## TlH3Cl6 (R3m)
HSE06 results
calculated band-gap energy: 3.0 eV

## C11H8Br3HgN3O (C2/m)
HSE06 results
calculated band-gap energy: 2.8 eV

## K2NbBr4Cl2 (C2/m)
HSE06 results
calculated band-gap energy: 1.6 eV

## BaPd3Bi2 (C2/m)
r²SCAN results
calculated band-gap energy: 0.0 eV

## ScPaVO6 (C2)
HSE06 results
calculated band-gap energy: 2.8 eV

## Na2PbMnCl6 (R3)
HSE06 results
calculated band-gap energy: 4.8 eV

## tetragonal BaWO4
GW (G₀W₀@r²SCAN) results
calculated band-gap energy: 7.4 eV

## Cs2AgAlSb2 (Ibam)
HSE06 results
calculated band-gap energy: 0.7 eV

## C16H20Mo6N6O22Zn (P-1)
HSE06 results
calculated band-gap energy: 3.6 eV

## Ba2As6O11 (P-1)
HSE06 results
calculated band-gap energy: 4.5 eV

## Ti2NiPdSn2 (Pm)
HSE06 results
calculated band-gap energy: 0.4 eV

## Cu4Ge (I4/m)
HSE06 results
calculated band-gap energy: 0.0 eV

## Hg2(CN2)Cl2 (P21/c)
HSE06 results
calculated band-gap energy: 3.1 eV

## Tl3Cr2SbSe6 (C2/m)
HSE06 results
calculated band-gap energy: 0.1 eV

## Rb2KCaBr5 (Immm)
HSE06 results
calculated band-gap energy: 4.8 eV

## LaTiNbO6 (C2)
HSE06 results
calculated band-gap energy: 4.9 eV